DFT results

We ran PBEsol + dilute-defect thermodynamics on Hf2Si [I4/mcm] (0.2 at.% excess Si) (remark: the same calculation in r2SCAN missed its lab check on diffusion in compounds; a lower path may exist) and found that its effective activation energy of Hf interstitial diffusion along the c axis at 300 °C (formation + migration) is 8.46 eV.